Computed values

RPBE gives a (11-20) film of ScInN2 (about 7 Å thick, with Al for the outermost Sc) a theoretical band gap of 1.50 eV.
PBE predicts that neutral Vac_{Ti} (next to 6 N) in VTi2CN2 in P3m1 (supercell of 24 atoms) has a density of states within about 0.4 eV of the Fermi level of 0.351 states/eV per atom.
PBEsol gives Li2MgSi in P-43m a theoretical gap between filled and empty levels of 0.169 eV.
PET-OMat-S+D3(BJ) (machine-learned potential) predicts that Sn2Si3C4Ge in P1 has a volume of 14.0 Å³ per atom.
PBE gives the (010) surface of PtCoGeSi in Pmc21 (6.0 Å thick film) a density of states within about 0.2 eV of the Fermi level of 0.543 states/eV per atom.
LDA predicts that neutral Sn_{Se} in a sheet of Sn2SeS3 (supercell of 36 atoms) (remark: doubtful) has an ionization potential of 5.72 eV.
PBEsol predicts that the (11-20) surface of MgHgZn2S4 in P3m1 (9.8 Å film) has a surface energy of 0.39 J/m².
PBE gives neutral V_{Mg} (next to 1 S and 3 Se) in ZnMgSSe in P3m1 (supercell of 48 atoms) a mean outward shift of the defect site's first shell of neighbours of -0.164 Å and a largest shift of a host atom of 0.221 Å.
PET-OMat-S (machine-learned potential) gives the (10-11) surface of GeSb2Te4 in R-3m (11.0 Å thick film) a surface energy of 0.19 J/m².
PBE gives the (10-10) surface of CdMg2O3 in P-3m1 (5.4 Å thick film) a mean distance to the nearest neighbour of 1.966 Å, a distance between the film's outermost nuclei of 4.002 Å and a shortest distance between two atoms of 1.882 Å.
PBE gives Ge_{Al} (site 2 of 4) in Al4GaYN6 in Cm (substitution level 1/8) a substitution energy of 3.96 eV.
PBEsol predicts that Si7C in P-43m has a density of states within about 0.4 eV of the Fermi level of 0.094 states/eV per atom.
PET-OMat-S (machine-learned potential) predicts that the (111) surface of L12 CdPt3 (9.2 Å thick film) has a surface energy of 1.13 J/m².
HSE06@PBE predicts that the (001) surface of diamond cubic Si in Fd-3m (14.9 Å slab, dangling bonds saturated with H) has an ionization potential of 5.24 eV.
PBEsol gives TaPO5 in C2/c a theoretical widest gap near the Fermi level of 3.637 eV and a theoretical gap between filled and empty levels of 3.637 eV.
r2SCAN predicts that the (001) surface of NaCl-type CaSe (11.8 Å thick film) has a mean distance to the nearest neighbour of 2.938 Å, a distance between the film's outermost nuclei of 9.014 Å and a shortest distance between two atoms of 2.903 Å.